- monoclinic Ca2MnGaO5 (Cm), point defect P_O (next to 1 Ga), 1 in 20: r²SCAN+rVV10 (remark: doubtful: it includes the strain energy of another functional's geometry) ΔE_sub 5.30 eV
- trigonal Ba6GaSb2 (P31m), point defect H_i^{×}, 27-atom cell: HSE DOS near EF (about ±0.4 eV) 0.648 states/eV per atom
- hexagonal MnCuGa (P6_3/mmc), (11-20) slab, 8.2 Å film: r²SCAN DOS near EF (about ±0.2 eV) 0.458 states/eV per atom, spin polarisation near the Fermi level -35.46 %, largest local spin magnetic moment μ_spin 4.107 μ_B
- monoclinic CaAuInGa (C2/m), (100) slab, 15.6 Å film: HISS WF 3.26 eV